Formula	Space group	Functional	Lattice constant a [Å]	Lattice constant c [Å]
V2InO4	I41/amd	PBE+U	6.148	9.108